Relaxed structures from a DFT study of interstitial H in amorphous In-La oxide (In:La = 5:1)

They can include metastable forms and reference structures, such as a clean host or a free molecule. Learned potentials proposed many of the starting structures, and made any amorphous part.

A periodic cell (HIn50La10O90, charge +1), relaxed in r2SCAN:
151
Lattice="12.8158 0 0 0 12.8158 0 0 0 12.8158" pbc="T T T"
In 8.818 8.228 0.109
O 8.222 10.169 0.343
O 11.449 11.536 0.273
O 1.252 10.399 0.515
O 6.348 7.979 0.648
O 2.685 12.711 0.587
In 7.221 0.892 0.983
In 0.445 12.45 1.04
O 4.287 3.77 1.115
In 4.2 7.85 1.14
In 9.567 11.532 1.215
In 3.443 1.759 1.258
In 6.319 10.247 1.331
O 2.147 7.375 1.407
O 9.98 4.418 1.608
In 11.607 5.783 1.716
O 12.501 1.494 1.807
O 6.947 5.357 1.832
O 11.916 7.838 1.82
O 4.116 9.886 1.88
O 5.348 1.434 2.009
In 10.24 2.289 1.984
O 8.859 7.403 2.088
O 7.983 2.404 2.222
In 6.097 3.477 2.174
La 2.486 5.108 2.226
O 0.227 4.367 2.269
O 6.974 12.019 2.304
La 0.96 9.097 2.622
O 2.334 2.626 2.794
In 6.716 7.3 2.768
O 9.727 0.465 2.99
O 9.857 10.497 2.962
O 0.214 11.503 3.015
In 8.798 5.221 3.063
In 10.27 8.419 3.239
O 4.562 7.272 3.254
O 6.593 9.315 3.27
In 0.248 2.499 3.534
In 5.635 0.261 3.686
O 10.807 6.067 3.846
In 11.135 12.012 3.85
In 4.52 9.511 3.962
O 10.916 2.788 4.059
O 5.444 3.448 4.172
O 11.995 8.963 4.32
O 7.461 6.205 4.419
O 3.706 0.711 4.456
O 2.754 4.892 4.568
O 1.598 7.603 4.602
In 8.928 1.681 4.667
In 3.461 2.789 4.652
O 8.549 3.764 4.744
O 2.551 10.574 4.697
O 5.359 11.257 4.784
O 12.385 0.613 4.898
La 7.846 10.804 4.86
O 7.156 0.655 5.048
In 12.454 6.949 5.007
In 1.05 11.999 4.982
O 9.273 8.731 5.155
In 3.806 6.511 5.291
O 1.175 2.653 5.379
In 10.648 4.367 5.444
In 6.663 4.296 5.631
O 10.2 11.521 5.639
O 3.901 8.543 5.774
In 3.804 12.052 5.96
O 12.511 5.181 6.081
In 8.007 7.324 6.089
In 1.789 9.047 6.144
In 11.074 9.618 6.196
In 1.634 4.422 6.445
O 5.531 5.891 6.386
O 6.708 9.22 6.376
O 0.27 10.582 6.398
O 9.505 5.747 6.568
O 3.626 3.416 6.742
In 12.63 1.524 6.822
O 11.961 7.837 6.848
O 1.783 0.171 6.872
O 9.063 1.375 6.895
O 2.591 6.113 7.233
O 4.774 0.566 7.256
In 6.904 0.897 7.266
O 11.076 3.189 7.335
O 7.81 11.71 7.26
O 7.026 3.219 7.441
In 4.893 9.243 7.496
In 2.951 1.769 7.709
O 3.535 10.871 7.667
In 9.869 12.282 7.695
In 10.885 6.454 7.938
O 9.949 10.027 7.951
O 1.073 2.914 8.053
O 7.82 7.617 8.097
O 11.825 0.167 8.228
In 9.042 3.199 8.188
O 1.569 8.898 8.209
In 7.779 9.783 8.209
La 4.764 5.486 8.588
La 0.981 11.135 8.674
O 4.461 7.77 8.835
In 1.656 7.006 8.917
In 12.272 3.83 8.981
In 4.567 12.188 9.146
O 12.601 5.886 9.194
O 5.856 10.402 9.203
O 9.648 4.986 9.335
O 6.417 0.544 9.378
O 3.397 1.196 9.618
O 10.387 7.621 9.6
In 8.377 6.76 9.856
O 9.445 11.841 9.898
H 4.204 2.598 10.034
In 10.209 9.762 10.043
O 8.714 2.31 10.081
O 4.762 3.399 10.275
O 2.835 5.897 10.258
O 12.145 10.655 10.264
O 6.357 6.247 10.38
O 8.086 9.184 10.387
O 11.725 2.903 10.645
O 2.938 11.513 10.601
In 6.652 2.266 10.687
La 5.457 8.507 10.794
La 10.885 0.539 11.074
In 11.648 6.886 11.084
La 7.346 11.73 11.054
O 0.577 8.003 11.161
In 2.328 0.601 11.302
La 9.54 3.999 11.738
O 0.345 0.624 11.87
In 3.604 4.297 11.894
O 8.612 6.409 11.972
O 10.691 8.714 11.998
O 6.144 0.792 12.056
In 2.134 6.971 12.052
O 3.461 8.664 12.065
In 12.487 9.824 12.143
O 2.565 2.454 12.228
O 7.133 3.709 12.183
O 5.447 10.653 12.259
O 11.604 5.345 12.402
In 6.575 5.704 12.501
O 4.481 6.134 12.617
O 8.827 0.071 12.667
La 0.16 3.128 12.686
O 1.758 4.994 12.696
In 3.322 10.731 12.656
O 10.614 2.234 12.796

A periodic cell (HIn50La10O90, charge +1), relaxed in HSE06:
151
Lattice="12.8158 0 0 0 12.8158 0 0 0 12.8158" pbc="T T T"
In 8.917 8.201 0.18
O 11.483 11.545 0.234
O 8.209 10.103 0.325
O 1.255 10.394 0.537
O 2.673 12.698 0.61
O 6.283 7.959 0.681
In 7.218 0.826 0.992
In 0.449 12.447 1.05
In 9.611 11.429 1.127
O 4.294 3.75 1.165
In 4.164 7.846 1.152
In 3.44 1.724 1.309
In 6.324 10.212 1.335
O 2.135 7.346 1.396
O 9.966 4.426 1.627
O 12.524 1.483 1.805
O 6.933 5.345 1.828
In 11.594 5.759 1.75
O 11.87 7.81 1.848
O 4.125 9.879 1.888
O 5.353 1.405 2.02
In 10.193 2.299 1.992
O 7.965 2.42 2.071
O 8.837 7.405 2.124
In 6.107 3.456 2.195
O 0.236 4.359 2.235
La 2.469 5.094 2.218
O 6.945 11.983 2.314
La 0.892 9.054 2.609
O 2.34 2.628 2.809
In 6.687 7.282 2.764
O 9.861 10.498 2.918
O 0.176 11.479 3.022
O 9.705 0.523 3.066
In 8.779 5.21 3.075
O 4.556 7.273 3.264
In 10.244 8.409 3.272
O 6.588 9.296 3.287
In 0.244 2.496 3.525
In 5.665 0.243 3.705
In 11.102 12.021 3.835
O 10.776 6.071 3.859
O 10.944 2.81 4.049
In 4.519 9.519 3.954
O 5.465 3.434 4.185
O 11.955 8.947 4.34
O 7.434 6.189 4.407
O 3.759 0.718 4.452
O 2.815 4.91 4.546
In 3.485 2.783 4.638
O 1.543 7.649 4.593
O 8.52 3.711 4.681
O 2.559 10.609 4.716
In 8.973 1.657 4.753
O 5.364 11.236 4.825
O 12.367 0.592 4.909
La 7.841 10.784 4.872
In 12.426 6.958 5.049
In 1.003 11.966 4.986
O 7.179 0.633 5.065
O 9.23 8.733 5.148
In 3.879 6.495 5.305
O 1.188 2.625 5.353
In 10.684 4.363 5.429
In 6.682 4.257 5.65
O 10.185 11.492 5.616
O 3.929 8.538 5.761
O 12.582 5.127 5.932
In 3.79 12.074 5.954
In 7.988 7.287 6.056
In 1.834 9.06 6.113
In 11.057 9.604 6.204
In 1.662 4.407 6.391
O 5.576 5.865 6.432
O 0.261 10.545 6.388
O 9.441 5.598 6.542
O 6.74 9.155 6.463
O 3.608 3.383 6.713
In 12.643 1.534 6.806
O 1.789 0.164 6.851
O 9.095 1.354 6.917
O 11.791 7.762 6.863
O 2.588 6.106 7.209
O 4.772 0.554 7.268
In 6.914 0.876 7.272
O 11.077 3.202 7.344
O 7.84 11.694 7.268
O 7.063 3.154 7.415
In 4.898 9.314 7.482
In 2.936 1.764 7.705
O 3.517 10.886 7.662
In 9.902 12.279 7.692
O 1.064 2.93 8.024
In 10.604 6.522 7.993
O 8.325 7.629 8.019
O 10.018 10.085 7.977
O 11.857 0.154 8.185
In 9.05 3.228 8.188
O 1.542 8.874 8.154
In 7.847 9.773 8.197
La 4.684 5.567 8.641
La 0.968 11.126 8.624
In 1.516 6.978 8.833
O 4.579 7.826 8.803
In 12.277 3.852 8.961
In 4.553 12.215 9.149
O 12.501 5.904 9.16
O 5.851 10.463 9.204
O 6.417 0.573 9.375
O 9.544 5.038 9.359
O 3.364 1.205 9.614
O 10.392 7.652 9.73
In 8.331 6.858 9.923
O 9.477 11.854 9.937
H 4.185 2.627 10.033
O 8.742 2.329 10.077
In 10.234 9.789 10.067
O 2.777 5.999 10.166
O 12.192 10.627 10.236
O 4.736 3.418 10.291
O 8.062 9.208 10.301
O 6.34 6.374 10.386
O 11.734 2.944 10.64
O 2.962 11.533 10.63
In 6.676 2.296 10.667
La 5.432 8.601 10.796
La 7.347 11.762 11.017
La 10.88 0.585 11.105
In 11.675 6.885 11.119
O 0.58 7.995 11.211
In 2.321 0.598 11.314
La 9.53 4.03 11.737
O 0.344 0.647 11.871
O 6.212 0.821 12.034
O 7.131 3.817 12.048
In 3.644 4.226 11.973
O 8.589 6.446 12.007
In 2.176 6.948 12.006
O 10.713 8.782 12.048
O 3.463 8.676 12.083
In 12.544 9.837 12.107
O 2.584 2.414 12.283
O 5.458 10.683 12.283
O 11.585 5.357 12.429
In 6.552 5.761 12.506
O 1.788 4.969 12.644
O 4.447 6.107 12.599
O 8.838 0.02 12.686
La 0.155 3.127 12.685
In 3.328 10.739 12.685
O 10.61 2.257 12.81

A periodic cell (In50La10O90), relaxed in r2SCAN:
150
Lattice="12.8158 0 0 0 12.8158 0 0 0 12.8158" pbc="T T T"
In 8.916 8.224 0.15
O 11.469 11.54 0.278
O 8.289 10.146 0.374
O 1.274 10.391 0.549
O 6.363 7.973 0.689
O 2.688 12.694 0.687
In 7.252 0.904 0.982
O 4.296 3.74 1.093
In 0.461 12.447 1.07
In 4.214 7.841 1.175
In 9.594 11.537 1.233
In 3.468 1.746 1.265
O 2.145 7.353 1.416
In 6.397 10.232 1.361
O 9.984 4.437 1.615
In 11.619 5.786 1.715
O 12.5 1.507 1.798
O 11.904 7.84 1.844
O 6.959 5.386 1.871
O 4.152 9.889 1.908
O 5.385 1.434 1.998
In 10.255 2.306 1.987
In 6.129 3.488 2.112
O 8.877 7.412 2.126
O 8.01 2.406 2.247
O 0.247 4.374 2.23
La 2.534 5.088 2.184
O 7.025 12.028 2.317
La 0.963 9.083 2.631
O 2.338 2.633 2.782
In 6.724 7.315 2.804
O 9.739 0.482 2.993
O 9.865 10.509 2.99
O 0.202 11.496 3.015
In 8.81 5.237 3.08
O 4.574 7.296 3.281
In 10.278 8.431 3.28
O 6.616 9.332 3.31
In 0.247 2.529 3.51
In 5.681 0.284 3.683
O 10.828 6.077 3.869
In 11.133 12.03 3.867
In 4.53 9.544 3.989
O 10.912 2.823 4.06
O 5.448 3.489 4.126
O 12.005 8.988 4.34
O 3.76 0.756 4.42
O 7.484 6.232 4.447
In 3.471 2.821 4.636
O 2.755 4.922 4.551
O 1.606 7.645 4.635
In 8.93 1.712 4.672
O 2.571 10.59 4.671
O 8.552 3.792 4.758
O 5.375 11.293 4.803
O 12.381 0.651 4.854
La 7.858 10.831 4.894
In 1.062 12.028 4.932
In 12.47 6.982 5.037
O 7.175 0.673 5.072
O 9.292 8.755 5.193
In 3.806 6.53 5.315
O 1.145 2.727 5.353
In 10.652 4.394 5.459
In 6.643 4.324 5.614
O 10.2 11.554 5.659
O 3.92 8.564 5.786
In 3.804 12.121 5.948
O 12.499 5.223 6.122
In 8.018 7.344 6.119
In 1.817 9.109 6.168
In 11.101 9.659 6.223
In 1.635 4.47 6.442
O 5.534 5.911 6.4
O 6.732 9.246 6.395
O 0.283 10.641 6.387
O 9.507 5.764 6.596
O 1.82 0.235 6.687
O 3.621 3.44 6.72
In 12.656 1.576 6.769
O 9.056 1.408 6.925
O 11.968 7.873 6.872
O 2.586 6.158 7.228
O 4.756 0.62 7.28
In 6.887 0.933 7.307
O 11.062 3.214 7.34
O 7.811 11.753 7.301
O 7.012 3.239 7.414
In 4.912 9.246 7.506
O 3.542 10.876 7.621
In 2.966 1.835 7.744
In 9.883 12.332 7.706
O 1.071 2.976 8.025
In 10.902 6.475 7.952
O 9.972 10.079 7.967
O 7.838 7.647 8.123
O 11.88 0.192 8.168
In 9.013 3.251 8.195
O 1.564 8.987 8.226
In 7.802 9.814 8.23
La 1.022 11.332 8.618
La 4.774 5.483 8.659
In 1.678 7.091 8.919
O 4.458 7.811 8.872
In 12.266 3.85 8.982
In 4.513 12.144 9.142
O 12.618 5.907 9.202
O 5.866 10.416 9.198
O 2.686 0.591 9.295
O 6.291 0.571 9.415
O 9.668 5.02 9.357
O 10.421 7.66 9.611
In 8.412 6.823 9.893
O 9.474 11.914 9.897
O 8.559 2.418 10.079
In 10.25 9.811 10.053
O 4.82 3.597 10.216
O 2.83 5.954 10.235
O 12.183 10.736 10.265
O 6.399 6.351 10.44
O 8.137 9.256 10.378
O 11.725 2.881 10.631
In 6.489 2.389 10.693
La 5.466 8.572 10.817
O 3.151 11.447 10.794
La 7.334 11.817 11.033
La 10.936 0.512 11.129
In 11.69 6.891 11.081
O 0.626 8.002 11.176
In 2.365 0.517 11.343
La 9.507 3.998 11.744
In 3.669 4.233 11.828
O 0.376 0.604 11.911
O 8.66 6.426 12.001
O 10.756 8.736 11.997
O 6.159 0.85 12.066
In 2.196 6.942 12.051
O 3.499 8.664 12.121
In 12.562 9.843 12.109
O 2.626 2.38 12.182
O 7.109 3.736 12.312
O 5.544 10.667 12.317
O 11.624 5.344 12.397
In 6.573 5.755 12.529
O 1.816 4.933 12.648
O 8.849 0.067 12.675
La 0.189 3.124 12.658
O 4.458 6.116 12.677
O 10.618 2.253 12.795
In 3.397 10.721 12.778

A periodic cell (HIn50La10O90, charge -1), relaxed in r2SCAN:
151
Lattice="12.8158 0 0 0 12.8158 0 0 0 12.8158" pbc="T T T"
O 10.577 2.253 0.009
O 11.478 11.429 0.171
In 9.466 8.032 0.359
O 8.401 9.809 0.439
O 1.28 10.357 0.5
O 2.619 12.675 0.649
O 6.179 7.936 0.759
In 7.222 0.771 0.916
O 4.238 3.643 0.921
In 0.383 12.414 1.013
In 9.642 11.31 1.12
In 3.391 1.714 1.218
In 4.084 7.868 1.187
In 6.469 10.084 1.319
O 2.007 7.344 1.372
O 9.938 4.424 1.61
O 11.395 7.849 1.618
In 11.585 5.75 1.712
O 12.43 1.467 1.809
O 5.334 1.333 1.89
In 6.081 3.427 1.882
O 6.89 5.352 1.859
O 4.148 9.916 1.862
In 10.179 2.289 2.011
O 7.942 2.397 2.018
La 2.577 5.065 2.152
O 0.233 4.403 2.256
O 8.708 7.332 2.256
O 6.969 11.923 2.276
La 0.834 9.069 2.573
O 2.279 2.636 2.728
In 6.58 7.26 2.846
O 0.042 11.437 2.917
O 9.787 10.511 3.015
O 9.615 0.552 3.093
In 8.744 5.227 3.066
O 4.441 7.25 3.274
In 10.098 8.388 3.373
O 6.501 9.291 3.357
In 0.203 2.508 3.509
In 5.612 0.193 3.589
In 11.046 12.094 3.844
O 5.253 3.609 3.851
O 10.773 6.034 3.856
In 4.383 9.574 3.967
O 10.9 2.826 4.083
O 11.912 8.877 4.246
O 3.741 0.79 4.356
O 2.321 10.299 4.353
O 2.687 4.902 4.534
O 7.397 6.169 4.466
O 1.501 7.531 4.48
In 3.399 2.825 4.641
O 8.495 3.763 4.699
O 12.425 0.615 4.788
In 8.864 1.695 4.756
O 5.202 11.309 4.844
In 1.014 11.865 4.8
La 7.768 10.797 4.864
O 7.131 0.55 4.992
In 12.415 6.857 4.97
O 1.168 2.722 5.334
In 3.757 6.503 5.311
O 9.182 8.713 5.271
In 6.467 4.285 5.398
In 10.56 4.326 5.527
O 10.143 11.557 5.631
O 3.821 8.559 5.767
In 3.753 12.357 6.023
In 1.66 8.93 6.063
O 12.431 5.153 6.155
In 7.899 7.248 6.183
In 11.046 9.615 6.171
O 0.204 10.533 6.281
O 5.535 5.916 6.364
O 6.655 9.206 6.415
O 1.747 0.019 6.536
H 6.511 2.835 6.467
In 1.621 4.469 6.468
O 9.484 5.78 6.635
In 0.119 1.461 6.739
O 3.634 3.528 6.71
O 12.007 7.852 6.772
O 8.871 1.505 6.993
O 2.478 6.257 7.091
In 6.832 0.819 7.218
O 7.793 11.714 7.25
O 4.711 0.809 7.348
O 10.936 3.273 7.453
In 4.801 9.269 7.482
O 3.565 10.975 7.591
In 9.874 12.341 7.658
In 11.009 6.422 7.897
O 9.928 10.057 7.895
O 11.889 0.2 8.051
O 1.156 2.978 8.051
O 1.618 9.002 8.137
O 7.575 7.497 8.192
In 7.762 9.757 8.18
In 3.378 2.34 8.337
In 9.027 3.299 8.461
La 1.044 11.298 8.469
La 5.199 5.509 8.698
O 7.018 3.806 8.788
In 2.007 7.163 8.925
O 4.326 7.834 8.879
In 12.304 3.82 8.973
O 12.712 5.877 9.145
In 4.486 12.185 9.14
O 2.657 0.642 9.228
O 5.826 10.446 9.166
O 6.326 0.578 9.329
O 9.775 5.084 9.545
O 10.455 7.674 9.483
O 9.512 11.927 9.804
In 8.476 6.886 9.948
O 4.472 3.341 9.95
In 10.285 9.82 9.966
O 12.25 10.697 10.101
O 2.969 5.854 10.238
O 8.168 9.316 10.243
O 8.874 2.196 10.283
In 6.589 2.507 10.49
O 6.393 6.521 10.541
O 11.811 2.899 10.663
La 5.463 8.68 10.811
O 3.183 11.473 10.783
In 11.791 6.83 10.915
La 7.357 11.88 10.898
O 0.749 7.952 11.029
La 10.822 0.638 11.08
In 2.253 0.49 11.275
In 3.576 4.185 11.71
La 9.464 4.045 11.824
O 10.912 8.723 11.8
O 0.295 0.578 11.895
O 6.288 0.961 11.912
In 12.695 9.835 11.919
In 2.237 6.883 12.022
O 2.523 2.344 12.117
O 6.961 3.885 12.148
O 8.666 6.486 12.062
O 3.486 8.687 12.094
O 5.622 10.708 12.307
O 11.592 5.403 12.384
O 1.756 4.903 12.623
In 6.525 5.904 12.584
La 0.157 3.109 12.686
O 8.837 12.71 12.675
O 4.327 6.068 12.755
In 3.427 10.751 12.78

A periodic cell (HIn50La10O90, charge -1), relaxed in HSE06:
151
Lattice="12.8158 0 0 0 12.8158 0 0 0 12.8158" pbc="T T T"
O 10.573 2.271 0.079
O 11.496 11.432 0.123
In 9.481 8.001 0.354
O 8.406 9.761 0.464
O 1.275 10.35 0.485
O 2.623 12.671 0.648
O 6.164 7.929 0.773
In 7.217 0.749 0.933
O 4.239 3.64 0.928
In 0.394 12.403 1.001
In 9.685 11.24 1.054
In 3.388 1.712 1.224
In 4.08 7.87 1.181
In 6.473 10.079 1.325
O 2.019 7.342 1.36
O 9.9 4.46 1.624
O 11.37 7.837 1.614
In 11.569 5.74 1.715
O 12.503 1.456 1.788
O 4.163 9.913 1.842
O 5.324 1.335 1.9
In 6.074 3.432 1.896
O 6.882 5.36 1.88
O 7.92 2.402 1.968
In 10.137 2.347 2.071
La 2.56 5.063 2.135
O 0.243 4.413 2.204
O 8.695 7.355 2.276
O 6.935 11.923 2.287
La 0.801 9.052 2.556
O 2.304 2.655 2.728
In 6.569 7.269 2.855
O 12.813 11.419 2.895
O 9.781 10.566 2.987
In 8.743 5.278 3.088
O 9.606 0.651 3.215
O 4.443 7.272 3.28
In 10.078 8.441 3.349
O 6.493 9.298 3.36
In 0.227 2.513 3.483
In 5.601 0.195 3.595
O 10.766 6.04 3.839
In 11.028 12.132 3.845
O 5.277 3.608 3.866
In 4.364 9.569 3.947
O 10.986 2.903 4.051
O 11.879 8.883 4.23
O 2.288 10.246 4.283
O 3.769 0.819 4.386
O 1.435 7.526 4.444
O 2.713 4.916 4.521
O 7.386 6.188 4.494
In 3.413 2.847 4.637
O 8.526 3.767 4.689
O 12.468 0.593 4.757
In 8.799 1.704 4.844
O 5.165 11.301 4.833
In 1.006 11.808 4.759
La 7.747 10.802 4.876
O 7.089 0.536 5.031
In 12.368 6.861 4.964
O 9.171 8.749 5.247
O 1.192 2.719 5.308
In 3.78 6.494 5.323
In 6.479 4.304 5.396
In 10.57 4.329 5.53
O 10.145 11.551 5.626
O 3.81 8.558 5.756
In 1.644 8.889 6.025
In 3.782 12.385 6.04
O 12.438 5.149 6.128
In 7.956 7.272 6.184
In 11.041 9.62 6.155
O 0.214 10.501 6.256
O 5.51 5.881 6.396
O 6.666 9.222 6.426
H 6.578 2.877 6.464
In 1.61 4.466 6.453
O 1.767 12.771 6.485
O 9.532 5.839 6.604
In 0.204 1.412 6.687
O 3.594 3.515 6.722
O 11.99 7.858 6.756
O 8.853 1.482 7.027
O 2.442 6.274 7.048
In 6.838 0.781 7.269
O 7.811 11.7 7.267
O 4.73 0.823 7.372
O 10.832 3.361 7.493
In 4.814 9.292 7.453
O 3.599 10.994 7.599
In 9.899 12.323 7.663
In 11.029 6.423 7.899
O 9.94 10.051 7.891
O 11.922 0.183 7.969
O 1.118 2.954 8.017
O 1.646 9.003 8.095
O 7.608 7.507 8.184
In 7.773 9.753 8.188
In 3.389 2.345 8.352
La 1.036 11.274 8.422
In 8.986 3.304 8.527
La 5.251 5.484 8.73
O 6.968 3.74 8.802
O 4.358 7.848 8.843
In 2.186 7.223 8.885
In 12.275 3.75 8.968
O 2.666 0.651 9.232
O 12.617 5.791 9.162
O 5.831 10.438 9.176
In 4.484 12.178 9.163
O 6.315 0.549 9.36
O 10.457 7.65 9.494
O 9.637 5.077 9.617
O 9.553 11.939 9.812
O 4.45 3.351 9.968
In 8.476 6.888 9.957
In 10.307 9.808 9.953
O 12.288 10.636 10.057
O 2.999 5.888 10.224
O 8.188 9.34 10.236
O 8.85 2.197 10.333
In 6.587 2.491 10.532
O 6.392 6.548 10.544
O 11.783 2.874 10.678
La 5.475 8.7 10.811
O 3.207 11.503 10.807
In 11.805 6.808 10.908
La 7.375 11.876 10.893
O 0.744 7.931 11.054
La 10.793 0.658 11.153
In 2.24 0.494 11.274
In 3.573 4.176 11.73
O 10.914 8.729 11.796
O 0.29 0.577 11.883
O 6.313 0.943 11.927
La 9.439 4.06 11.865
In 12.715 9.816 11.889
In 2.246 6.879 12.011
O 2.522 2.333 12.133
O 6.943 3.915 12.132
O 8.636 6.494 12.078
O 3.502 8.688 12.08
O 5.651 10.692 12.304
O 11.562 5.41 12.391
O 1.759 4.899 12.59
In 6.512 5.916 12.595
La 0.147 3.099 12.69
O 8.831 12.675 12.698
O 4.319 6.061 12.761
In 3.433 10.749 12.781

A periodic cell (In50La10O90), relaxed in r2SCAN:
150
Lattice="12.8158 0 0 0 12.8158 0 0 0 12.8158" pbc="T T T"
O 11.479 11.506 0.177
In 9.422 8.062 0.393
O 8.389 9.86 0.468
O 1.273 10.374 0.527
O 2.632 12.698 0.68
O 6.174 7.922 0.775
In 7.217 0.775 1.014
In 0.409 12.444 1.041
O 4.262 3.704 1.057
In 4.08 7.864 1.197
In 9.649 11.356 1.164
In 3.41 1.741 1.266
O 2 7.352 1.368
In 6.46 10.097 1.367
O 9.903 4.428 1.614
O 11.385 7.845 1.633
In 11.544 5.747 1.734
O 12.449 1.502 1.789
O 6.863 5.335 1.883
O 4.145 9.911 1.883
O 5.33 1.371 1.988
In 10.183 2.297 1.992
O 7.943 2.403 2.098
In 6.063 3.428 2.123
O 0.208 4.391 2.234
La 2.504 5.081 2.181
O 8.699 7.333 2.28
O 6.953 11.934 2.364
La 0.846 9.073 2.601
O 2.292 2.653 2.773
In 6.576 7.259 2.864
O 0.074 11.449 2.934
O 9.825 10.502 3.026
O 9.653 0.524 3.064
In 8.724 5.213 3.096
O 4.436 7.243 3.273
In 10.109 8.383 3.396
O 6.504 9.293 3.387
In 0.218 2.497 3.527
In 5.614 0.244 3.688
O 10.776 6.036 3.876
In 11.078 12.078 3.872
In 4.406 9.61 3.985
O 10.908 2.823 4.058
O 5.411 3.44 4.149
O 11.935 8.858 4.281
O 3.69 0.769 4.393
O 2.338 10.303 4.351
O 7.39 6.173 4.488
O 1.536 7.519 4.548
O 2.753 4.891 4.555
In 8.919 1.68 4.744
In 3.425 2.815 4.699
O 8.498 3.744 4.743
O 12.453 0.625 4.801
In 1.063 11.893 4.81
La 7.782 10.839 4.899
O 5.218 11.329 4.899
In 12.422 6.879 5.033
O 7.119 0.659 5.076
In 3.762 6.537 5.3
O 9.194 8.746 5.28
O 1.217 2.708 5.355
In 10.603 4.349 5.487
In 6.587 4.309 5.631
O 10.169 11.539 5.647
O 3.852 8.584 5.785
O 12.502 5.12 6.087
In 1.72 8.987 6.066
In 3.789 12.384 6.09
In 7.884 7.306 6.165
In 11.061 9.608 6.207
O 0.222 10.54 6.284
O 5.528 5.981 6.397
O 6.673 9.262 6.414
In 1.657 4.467 6.479
O 1.768 0.012 6.58
O 9.422 5.739 6.589
In 0.16 1.458 6.76
O 3.686 3.574 6.776
O 11.905 7.795 6.848
O 9.046 1.42 6.935
O 2.546 6.225 7.199
In 6.914 0.946 7.316
O 7.806 11.767 7.295
O 4.775 0.848 7.372
O 6.991 3.263 7.446
O 10.96 3.335 7.426
In 4.844 9.321 7.487
O 3.563 10.985 7.634
In 9.92 12.349 7.672
O 9.966 10.094 7.94
In 10.816 6.41 7.96
O 11.944 0.206 8.092
O 1.192 2.987 8.075
O 1.575 8.988 8.137
In 8.98 3.32 8.243
O 7.716 7.627 8.169
In 7.785 9.821 8.202
In 3.463 2.342 8.363
La 1.048 11.302 8.495
La 4.832 5.671 8.65
In 1.644 7.111 8.919
O 4.399 7.909 8.893
In 12.316 3.789 8.959
O 12.589 5.873 9.164
O 5.844 10.468 9.204
In 4.507 12.181 9.187
O 2.725 0.68 9.277
O 6.303 0.583 9.426
O 9.535 5.097 9.433
O 10.408 7.673 9.574
O 9.517 11.964 9.853
O 4.596 3.392 9.989
In 8.39 6.945 9.984
In 10.275 9.838 10.009
O 8.565 2.394 10.095
O 12.234 10.745 10.149
O 2.846 5.9 10.173
O 8.153 9.357 10.297
O 6.347 6.47 10.496
O 11.705 2.912 10.639
In 6.48 2.389 10.664
La 5.455 8.675 10.841
O 3.169 11.472 10.812
In 11.733 6.866 10.996
O 0.709 7.954 11.009
La 7.362 11.829 10.978
La 10.896 0.564 11.128
In 2.305 0.51 11.316
La 9.432 4.046 11.754
In 3.629 4.205 11.782
O 0.335 0.626 11.901
O 10.898 8.771 11.859
In 2.229 6.902 12.001
In 12.689 9.867 11.952
O 6.193 0.87 12.056
O 6.97 3.89 12.091
O 8.644 6.502 12.08
O 3.467 8.692 12.115
O 2.597 2.371 12.151
O 5.612 10.687 12.345
O 11.569 5.383 12.39
O 1.768 4.912 12.613
In 6.516 5.882 12.588
La 0.14 3.137 12.666
O 4.333 6.085 12.667
O 8.822 12.745 12.713
O 10.541 2.259 12.793
In 3.427 10.757 12.809
